Computed values

1. HfS4Zr in No. 164, +4.5% biaxial strain in the (0001) plane, other dimensions held: SevenNet-l3i5+D3(BJ) (machine-learned potential) E_strained − E_unstrained 41.68 meV/atom, mean in-plane normal stress in the tension-positive convention 6.203 GPa
2. F5KNaV in No. 63: PBE+U calculated band gap on the k-point mesh, which may exceed the true gap (0 if below 0.1 eV) 2.57 eV
3. Bi2S3 in R-3m, -0.75% biaxial strain in the (0001) plane: rev-vdW-DF2 lowest zone-center optical phonon frequency (negative if imaginary) 42.48 cm^-1
4. Al3As2P in No. 156: MACE-MPA-0 (machine-learned potential) lowest zone-center optical phonon frequency (negative if imaginary) 73.97 cm^-1